Calculated properties

Q: What does HSE06 give for a Hf atom (bonded to 6 O at 2.01 to 2.23 Å; 2.2 Å from the defect's centre; 4.0 Å into the monoclinic HfO2 from the interface) at an O vacancy (charge 0; 2.5 Å into the monoclinic HfO2 from the interface) in a stack of (001)-oriented monoclinic HfO2 on amorphous SiO2 (remark: one small model of the interface)?
A: The IAO atomic charge of hafnium in the electronic ground state is 1.34 e.

Task: estimate the HSE06 on r²SCAN geometries result for an O atom (bonded to 2 In and 2 Zn; 2.75 Å from the defect) at an O vacancy holding one H (charge -1; as H on metal; the missing O was bonded to 1 Ga and 2 Zn; nearest metals Zn at 1.4 Å, Ga at 1.8 Å, Zn at 2.0 Å, Zn at 3.4 Å and In at 3.6 Å) in amorphous multicomponent oxide with In, Ga and Zn cations in a mole ratio of 1:1:4 (remark: such values missed their lab check; a learned potential made the glass; it may ionize in a larger cell; metals trap two of the electrons, and in HSE06 such forms are almost never as stable as charge +1).
Answer: ¹⁷O quadrupole coupling constant (C_Q) 1.22 MHz

Task: estimate the optB88-vdW on rev-vdW-DF2 geometries result for an ordered monolayer of the phosphonic acid C11H25O3P (R-PO(OH)2 → RPO3H* + ½ H2, R = undecyl) on bare Ni(111) (3.85 molecules per nm², 1 per cell) (remark: not checked against measurements).
Answer: per-molecule reaction energy ΔEr (from the uncoated surface and gaseous reactant, ΔEr < 0 favorable) -2.72 eV

Q: What does DD-r²SCAN give for F on O's site next to Zn on Ga's site in β-Ga2O3 (C2/m) (in its lowest form at each charge) (remark: the supercell may bias an open shell's anisotropy; not checked against measurements)?
A: The ∂E^f/∂ε_biax, (001) plane, tensile ε > 0, q = +1, EF = VBM is -101 meV/% and the dE_f/dε (uniaxial stress ∥ [100], tensile ε > 0, q = +1, EF = E_VBM) is -35 meV/%.

Task: estimate the HSE06 ΔSCF on r²SCAN+rVV10 geometries result for a C atom (in C8H10O2Ru; bonded to 3 C and Ru; one of 2 alike) of the adsorbed product of the step Ru(dmbd)(CO)3 → Ru(dmbd)(CO)2* + CO (dmbd = 2,3-dimethylbutadiene) on (-111)-oriented monoclinic HfO2 after surface hydroxylation (2.3 × 10¹⁴ terminal and 2.3 × 10¹⁴ bridging OH groups/cm²) (adsorbed at a surface density of 0.76 × 10¹⁴ per cm²) (remark: its lab check passed, but had no case like this; the product may have lower forms).
Answer: C 1s binding energy (referenced to the vacuum level of the adsorbate-free surface, calibrated to one measured line) 289.99 eV

Q: What does ωB97X-D3(BJ) give for gaseous Mn(CF3)(CO)4 (name: tetracarbonyl(trifluoromethyl)manganese)?
A: The net Hirshfeld charge on the Mn atom is 0.01 e, the total Hirshfeld charge of the CF₃ fragment is -0.20 e, the least positive net Hirshfeld charge on one coordinated CO is 0.01 e and the maximum Hirshfeld ligand charge q_max(CO) is 0.08 e.

Q: What does DD-RSH-CAM give for a substitutional zirconium impurity at the magnesium site (Zr_Mg) in ordered Mg0.5Zn0.5Se (No. 115) (ordered alloy)?
A: The maximum stable charge state, q_max is 2 e and the lower limit of the stable charge states is 0.00 e.

Task: estimate the TASK result for an O vacancy with added NH near the a-Al2O3/a-InGaZnO4 interface (6.4 Å deep in a-InGaZnO4, measured from interface 1) (remark: one site in one model; shallow levels aren't counted; the passivant doesn't stay bonded at the defect; includes a wider rearrangement of the stack; its depth differs with its charge).
Answer: thermodynamically stable charge state with EF at the valence band maximum of amorphous InGaZnO4 5 e

Task: estimate the HSE06-D3(BJ)//r²SCAN+rVV10 result for the etch step (*Ge)(*GeF)2GeF + H2O(g) → (*Ge)(*GeF)2Ge(OH) + HF(g) (H2O replacing F) on (110) surface of germanium with every outermost atom terminated by a single fluorine atom (in-plane cell area of 1.36 nm²) (remark: r2SCAN+rVV10 missed its lab check on barriers).
Answer: barrier height ΔE‡ above the adsorbed pre-reaction complex 0.49 eV, transition-state energy relative to the separated reactants 0.01 eV, back-reaction barrier from an intermediate 0.15 eV and overall Ea (max. rise from any state to a later one, incl. desorption) 0.49 eV

Task: estimate the PBEsol on r²SCAN geometries result for a substitutional tantalum impurity at the silicon site (Ta_Si) in TiSi (No. 62) (Δμi ≤ 0 and vacancy E_f ≥ 0 as the only bounds on the rich limits, no limits from other compounds) (remark: not checked against measurements).
Answer: heat of solution of bulk tantalum at the Ti-rich limit 1.85 eV and heat of solution of bulk tantalum at the Si-rich limit 3.56 eV

Q: What does PBEsol give for the band of the P-P stretch of PH2 bonded to P (one mode per cell) at the reacting site after the step PH3(g) + H* → PH2* + H2(g) (at a surface P atom; with one H on each dimer) on H-covered In0.5Ga0.5P(001) (2×2) (simulation cell of 1.3 nm²) (remark: the product may have lower forms)?
A: The average bond length for the stretching mode is 2.193 Å.

Q: What does RPBE//r²SCAN+rVV10 give for the reaction AsH* → As* + H* (decomposition of an adsorbed fragment; the group's H moves to a surface Si atom that is two bonds from its site) bridging the two atoms of one dimer (Si and Si) on Si0.5Ge0.5(001)-(2×1) at the Si in-plane lattice parameter (ε = −2.0%), otherwise clean (surface supercell of 2.36 nm²) (remark: r2SCAN+rVV10 missed its lab check on barriers; one random arrangement of the alloy)?
A: The Ea is 0.55 eV and the barrier for the reverse reaction is 0.63 eV.